Computed values

* anatase-phase TiO2 with 1 Ti replaced by Dy and 1 O replaced by F in a cell of 16 formula units, most stable configuration found, cell and ions fully relaxed, P1 symmetry, ideal anatase axes (a ≤ b), single-domain response at fixed strain, T = 0 K: DFT (LDA) (remark: the same calculation in r2SCAN+rVV10 missed its lab check; functionals give different space groups; the cell is polar, so this may be a frozen ferroelectric's response) ε_r along b between E = −1 and +1 MV/cm 75.4, induced polarisation along the b axis at 1 MV/cm, in the stiffer sense 5.96 μC/cm², stored energy density U under an electric field of 1 MV/cm in the less polarizable sense along b 2.61 J/cm³, P_ind along b at 1 MV/cm (softer field polarity) 7.21 μC/cm², ESD at 1 MV/cm along b (softer bias polarity) 2.67 J/cm³
* anatase TiO2 with 1 Nd for Ti and 1 interstitial H in 16 formula units, lowest arrangement found, stress-free, space group Pm, the ideal anatase cell's axes a ≤ b, single domain at 0 K and fixed strain: DFT-PBEsol (remark: the same calculation in r2SCAN+rVV10 missed its lab check) ε_r along b between E = −1 and +1 MV/cm 56.1, ΔP_b from 0 to 1 MV/cm (E ∥ b) 4.88 μC/cm², energy-storage density W at E = 1 MV/cm (E ∥ b) 2.40 J/cm³
* perovskite BaZrO3 with 1 Zr replaced by Y and 1 O by F in a supercell of 8 formula units, single-domain Cm phase, lowest-energy configuration sampled, clamped at its stress-free lattice, 0 K, pseudocubic axes ordered a ≤ b ≤ c: DFT-PBEsol (remark: not checked against measurements; the cell is polar, so this may be a frozen ferroelectric's response) ε_r along a between E = −1 and +1 MV/cm 53.8, a-axis polarisation induced by a field of 1 MV/cm in the less polarisable sense 4.65 μC/cm², W_st (1 MV/cm, E ∥ a, stiffer sense) 2.30 J/cm³, dielectric polarisation induced along a by a 1 MV cm⁻¹ field in the higher-permittivity sense 4.71 μC/cm², ESD at 1 MV/cm along a (softer bias polarity) 2.34 J/cm³
* perovskite SrTiO3 with 6 Sr replaced by Nd and 6 Ti by Al in a supercell of 8 formula units, one quasi-random cell, stress-free, space group Amm2, pseudocubic axes a ≤ b ≤ c, single domain at 0 K and fixed strain: r2SCAN+rVV10 with PBEsol's Born charges and ε∞ (remark: not checked against measurements; omits the quantum motion that keeps real SrTiO3 non-polar) ε_r along a between E = −1 and +1 MV/cm 31.2, induced polarization along the a axis at E = 1 MV/cm 2.67 μC/cm², stored energy density ∫E dP from 0 to 1 MV/cm along a 1.33 J/cm³
* a (110) superlattice of perovskite SrTiO3 and SrSnO3, 1 and 1 cation planes in turn, stress-free, space group P21, pseudocubic axes a ≤ b, single domain at 0 K and fixed strain: r2SCAN+rVV10 with PBEsol's Born charges and ε∞ (remark: this method missed its lab check; omits the quantum motion that keeps real SrTiO3 non-polar) finite-field dielectric constant along the stacking direction between ±1 MV/cm 31.9, out-of-plane ΔP at E = 1 MV/cm 2.73 μC/cm², energy storage density at 1 MV/cm perpendicular to the layers 1.36 J/cm³
* perovskite KTaO3 with 4 Ta replaced by Nb in a supercell of 8 formula units, single SQS, unstressed, space group Cc (No. 9), a ≤ b ≤ c (pseudocubic), single-domain, T = 0 K, strain held fixed: DFT (LDA) (remark: the same calculation in r2SCAN+rVV10 missed its lab check; seems to include a switch that may be irreversible; the cell is polar, so this may be a frozen ferroelectric's response; the soft mode is very sensitive to the pseudopotentials) ε_r along a between E = −1 and +1 MV/cm 203, a-axis polarisation induced by a field of 1 MV/cm in the less polarisable sense 8.50 μC/cm², W_st (1 MV/cm, E ∥ a, stiffer sense) 3.50 J/cm³, dielectric polarisation induced along a by a 1 MV cm⁻¹ field in the higher-permittivity sense 27.33 μC/cm², ESD at 1 MV/cm along a (softer bias polarity) 3.56 J/cm³
* perovskite SrTiO3 with 4 Sr replaced by Ba in a supercell of 8 formula units, one quasi-random cell, (110) film clamped to the lattice of SrRuO3, space group Ama2, pseudocubic axes a ≤ b, single domain at 0 K and fixed strain: DFT (LDA) (remark: the same calculation in r2SCAN+rVV10 missed its lab check; functionals give different space groups; for one orientation of the dopants; seems to include a switch that may be irreversible; the cell is polar, so this may be a frozen ferroelectric's response; omits the quantum motion that keeps real SrTiO3 non-polar) out-of-plane ε_r between E = −1 and +1 MV/cm 304, through-thickness polarization induced by a 1 MV/cm field (polarity with the weaker response) 8.29 μC/cm², energy stored per unit volume at a through-thickness field of 1 MV/cm of the stiffer polarity 3.60 J/cm³
* perovskite BaTiO3 with 2 K for Ba and 1 O vacancy in 8 formula units, lowest arrangement found, stress-free, space group Cm, pseudocubic axes a ≤ b ≤ c, single domain at 0 K and fixed strain: r2SCAN+rVV10 with PBEsol's Born charges and ε∞ (remark: this method missed its lab check; the cell is polar, so this may be a frozen ferroelectric's response) ε_r along b between E = −1 and +1 MV/cm 58.9, induced polarisation along the b axis at 1 MV/cm, in the stiffer sense 3.75 μC/cm², stored energy density U under an electric field of 1 MV/cm in the less polarizable sense along b 1.78 J/cm³, P_ind along b at 1 MV/cm (softer field polarity) 6.50 μC/cm², ESD at 1 MV/cm along b (softer bias polarity) 3.82 J/cm³
* TiO2/HfO2 superlattice (anatase structure, (001) orientation), 2/1 SL, zero-stress cell, C2/c, axes of ideal anatase ordered a ≤ b, single domain at 0 K, mechanically clamped: r2SCAN+rVV10 with PBEsol's Born charges and ε∞ (remark: this method missed its lab check) finite-field dielectric constant along the stacking direction between ±1 MV/cm 20.3, out-of-plane ΔP at E = 1 MV/cm 1.71 μC/cm², energy storage density at 1 MV/cm perpendicular to the layers 0.85 J/cm³
* perovskite-structured KNbO3, (111) film at +2% biaxial strain, space group Cm, pseudocubic axes a ≤ b ≤ c, single domain at 0 K and fixed strain: DFT (LDA) (remark: the same calculation in r2SCAN+rVV10 missed its lab check; the cell is polar, so this may be a frozen ferroelectric's response) out-of-plane ε_r between E = −1 and +1 MV/cm 47.8, through-thickness polarization induced by a 1 MV/cm field (polarity with the weaker response) 4.11 μC/cm², energy stored per unit volume at a through-thickness field of 1 MV/cm of the stiffer polarity 2.08 J/cm³
* Y-substituted perovskite BaTiO3 (1 Y_Ti + 1 H_i per 8 f.u.), 0 K clamped monodomain response, lowest-energy atomic arrangement found, zero-stress geometry in P1, axes a_pc ≤ b_pc ≤ c_pc: DFT (LDA) (remark: the same calculation in r2SCAN+rVV10 missed its lab check; the field probably drives it into or near another form; the cell is polar, so this may be a frozen ferroelectric's response) ε_r along a between E = −1 and +1 MV/cm 129, a-axis polarisation induced by a field of 1 MV/cm in the less polarisable sense 4.92 μC/cm², W_st (1 MV/cm, E ∥ a, stiffer sense) 2.26 J/cm³, dielectric polarisation induced along a by a 1 MV cm⁻¹ field in the higher-permittivity sense 17.68 μC/cm², ESD at 1 MV/cm along a (softer bias polarity) 8.32 J/cm³
* defective SrZrO3 in the perovskite structure with 1 O vacancy and 2 Sr-site Na per 8 f.u., most stable configuration found, fully relaxed, Pm symmetry, pseudocubic a ≤ b ≤ c, clamped single-domain values at 0 K: r2SCAN+rVV10 with PBEsol's Born charges and ε∞ (remark: not checked against measurements; the cell is polar, so this may be a frozen ferroelectric's response) dielectric constant along c between fields of ±1 MV/cm 32.4, P_c(E_c = 1 MV/cm) − P_c(0) for a field along c 2.78 μC/cm², stored energy density U under an electric field of 1 MV/cm along c 1.38 J/cm³